First-principles data

Compound & Symmetry & Functional & Result \\
\hline
ScAgGa & C2/m & r2SCAN & mean atoms-in-molecules (AIM) charge on Sc 1.58 e; mean atoms-in-molecules (AIM) charge on Ag -0.99 e; mean atoms-in-molecules (AIM) charge on Ga -0.59 e \\
NiRh$_{9}$Pt$_{2}$ & P4/mmm & r2SCAN & mean atoms-in-molecules (AIM) charge on Ni 0.27 e; mean atoms-in-molecules (AIM) charge on Rh 0.04 e; mean atoms-in-molecules (AIM) charge on Pt -0.30 e \\
Sr6La3Cu3Ti3O20 & Cm & r2SCAN & mean atoms-in-molecules (AIM) charge on Sr 1.60 e; mean atoms-in-molecules (AIM) charge on La 2.11 e; mean atoms-in-molecules (AIM) charge on Cu 1.19 e; mean atoms-in-molecules (AIM) charge on Ti 2.30 e; mean atoms-in-molecules (AIM) charge on O -1.32 e \\
BaMg2Al & Cmcm & r2SCAN & mean atoms-in-molecules (AIM) charge on Ba 1.09 e; mean atoms-in-molecules (AIM) charge on Mg 0.87 e; mean atoms-in-molecules (AIM) charge on Al -2.83 e \\
CeNiSi$_{2}$ & Cmcm & r2SCAN & mean atoms-in-molecules (AIM) charge on Ce 1.47 e; mean atoms-in-molecules (AIM) charge on Ni -0.84 e; mean atoms-in-molecules (AIM) charge on Si -0.32 e \\
La$_{6}$Si$_{2}$PBr$_{3}$ & C2/m & r2SCAN+rVV10 & mean atoms-in-molecules (AIM) charge on La 1.44 e; mean atoms-in-molecules (AIM) charge on Si -2.01 e; mean atoms-in-molecules (AIM) charge on P -1.91 e; mean atoms-in-molecules (AIM) charge on Br -0.91 e \\
Cu$_{2}$Au$_{8}$Sn & C2/m & r2SCAN & mean atoms-in-molecules (AIM) charge on Cu 0.42 e; mean atoms-in-molecules (AIM) charge on Au -0.21 e; mean atoms-in-molecules (AIM) charge on Sn 0.87 e \\
C12H17NO4S & P21 & r2SCAN+rVV10 & mean atoms-in-molecules (AIM) charge on C 0.28 e; mean atoms-in-molecules (AIM) charge on H 0.17 e; mean atoms-in-molecules (AIM) charge on O -1.27 e; mean atoms-in-molecules (AIM) charge on N -1.15 e; mean atoms-in-molecules (AIM) charge on S -0.07 e \\
Ti$_{2}$WZn & P4/mmm & r2SCAN & mean atoms-in-molecules (AIM) charge on Ti 1.18 e; mean atoms-in-molecules (AIM) charge on W -1.41 e; mean atoms-in-molecules (AIM) charge on Zn -0.95 e \\
Tl$_{2}$SeBr$_{6}$ & I4/m & r2SCAN+rVV10 & mean atoms-in-molecules (AIM) charge on Tl 0.74 e; mean atoms-in-molecules (AIM) charge on Se 0.86 e; mean atoms-in-molecules (AIM) charge on Br -0.39 e \\
ScTiGa$_{2}$ & P4/mmm & r2SCAN & mean atoms-in-molecules (AIM) charge on Sc 1.25 e; mean atoms-in-molecules (AIM) charge on Ti 0.99 e; mean atoms-in-molecules (AIM) charge on Ga -1.12 e \\
Mg$_{2}$Sc$_{3}$CrS$_{8}$ & R$\bar{3}$m & r2SCAN & mean atoms-in-molecules (AIM) charge on Mg 1.68 e; mean atoms-in-molecules (AIM) charge on Sc 1.90 e; mean atoms-in-molecules (AIM) charge on Cr 1.46 e; mean atoms-in-molecules (AIM) charge on S -1.31 e \\
EuIr2Ga8 & Pbam & r2SCAN & mean atoms-in-molecules (AIM) charge on Eu 1.27 e; mean atoms-in-molecules (AIM) charge on Ir -1.41 e; mean atoms-in-molecules (AIM) charge on Ga 0.19 e \\
Ba$_{2}$CuIn$_{3}$ & Cm & r2SCAN & mean atoms-in-molecules (AIM) charge on Ba 1.16 e; mean atoms-in-molecules (AIM) charge on Cu -0.58 e; mean atoms-in-molecules (AIM) charge on In -0.58 e \\
VAu$_{7}$ & Fm$\bar{3}$m & r2SCAN & mean atoms-in-molecules (AIM) charge on V 1.19 e; mean atoms-in-molecules (AIM) charge on Au -0.17 e \\
LaPtSiN & P4/nmm & r2SCAN & mean atoms-in-molecules (AIM) charge on La 1.76 e; mean atoms-in-molecules (AIM) charge on Pt -1.33 e; mean atoms-in-molecules (AIM) charge on Si 1.66 e; mean atoms-in-molecules (AIM) charge on N -2.09 e \\
Ni$_{5}$RuGa$_{6}$ & Cmmm & r2SCAN & mean atoms-in-molecules (AIM) charge on Ni -0.32 e; mean atoms-in-molecules (AIM) charge on Ru -0.72 e; mean atoms-in-molecules (AIM) charge on Ga 0.39 e \\
KPbHF6 & P1 & r2SCAN & mean atoms-in-molecules (AIM) charge on K 0.93 e; mean atoms-in-molecules (AIM) charge on Pb 2.48 e; mean atoms-in-molecules (AIM) charge on H 0.75 e; mean atoms-in-molecules (AIM) charge on F -0.69 e \\
LaRhCuSn$_{2}$ & P4/nmm & r2SCAN & mean atoms-in-molecules (AIM) charge on La 1.54 e; mean atoms-in-molecules (AIM) charge on Rh -0.83 e; mean atoms-in-molecules (AIM) charge on Cu -0.52 e; mean atoms-in-molecules (AIM) charge on Sn -0.10 e \\
MnInTiS$_{3}$ & Cmcm & r2SCAN & mean atoms-in-molecules (AIM) charge on Mn 1.04 e; mean atoms-in-molecules (AIM) charge on In 0.70 e; mean atoms-in-molecules (AIM) charge on Ti 1.72 e; mean atoms-in-molecules (AIM) charge on S -1.16 e \\
CsFeZrSe3 & P21/m & r2SCAN+rVV10 & mean atoms-in-molecules (AIM) charge on Cs 0.80 e; mean atoms-in-molecules (AIM) charge on Fe 0.60 e; mean atoms-in-molecules (AIM) charge on Zr 1.91 e; mean atoms-in-molecules (AIM) charge on Se -1.10 e \\
Ca2MnV2O8·2H2O & P-1 & r2SCAN+U & mean atoms-in-molecules (AIM) charge on Ca 1.64 e; mean atoms-in-molecules (AIM) charge on Mn 1.61 e; mean atoms-in-molecules (AIM) charge on V 2.25 e; mean atoms-in-molecules (AIM) charge on O -1.20 e; mean atoms-in-molecules (AIM) charge on H 0.64 e \\
CrCoP2 & Pmc21 & r2SCAN & mean atoms-in-molecules (AIM) charge on Cr 0.92 e; mean atoms-in-molecules (AIM) charge on Co 0.23 e; mean atoms-in-molecules (AIM) charge on P -0.57 e \\
C15 Laves phase GdRu$_{2}$ & Fd$\bar{3}$m & r2SCAN & mean atoms-in-molecules (AIM) charge on Gd 1.44 e; mean atoms-in-molecules (AIM) charge on Ru -0.72 e \\
BaCu(TeO$_{3}$)$_{2}$ & C2/c & r2SCAN+U & mean atoms-in-molecules (AIM) charge on Ba 1.70 e; mean atoms-in-molecules (AIM) charge on Cu 1.14 e; mean atoms-in-molecules (AIM) charge on Te 2.27 e; mean atoms-in-molecules (AIM) charge on O -1.23 e \\
C9H12N2O & P21 & r2SCAN+rVV10 & mean atoms-in-molecules (AIM) charge on C 0.23 e; mean atoms-in-molecules (AIM) charge on H 0.14 e; mean atoms-in-molecules (AIM) charge on O -1.26 e; mean atoms-in-molecules (AIM) charge on N -1.29 e \\
rock-salt SrTe & Fm-3m & r2SCAN+rVV10 & mean atoms-in-molecules (AIM) charge on Sr 1.49 e; mean atoms-in-molecules (AIM) charge on Te -1.49 e \\
Rb3K2IO6 & C2/m & r2SCAN & mean atoms-in-molecules (AIM) charge on Rb 0.84 e; mean atoms-in-molecules (AIM) charge on K 0.83 e; mean atoms-in-molecules (AIM) charge on I 3.52 e; mean atoms-in-molecules (AIM) charge on O -1.28 e \\
La$_{2}$Mg$_{4}$CoIr & Amm2 & r2SCAN & mean atoms-in-molecules (AIM) charge on La 1.09 e; mean atoms-in-molecules (AIM) charge on Mg 1.02 e; mean atoms-in-molecules (AIM) charge on Co -2.78 e; mean atoms-in-molecules (AIM) charge on Ir -3.50 e \\
La$_{3}$ZnGa$_{3}$ & C2/m & r2SCAN & mean atoms-in-molecules (AIM) charge on La 1.27 e; mean atoms-in-molecules (AIM) charge on Zn -0.50 e; mean atoms-in-molecules (AIM) charge on Ga -1.11 e \\
SrYPd$_{10}$ & Pmmm & r2SCAN & mean atoms-in-molecules (AIM) charge on Sr 1.44 e; mean atoms-in-molecules (AIM) charge on Y 1.91 e; mean atoms-in-molecules (AIM) charge on Pd -0.33 e \\
CaPd$_{4}$ & I4/m & r2SCAN & mean atoms-in-molecules (AIM) charge on Ca 1.33 e; mean atoms-in-molecules (AIM) charge on Pd -0.33 e \\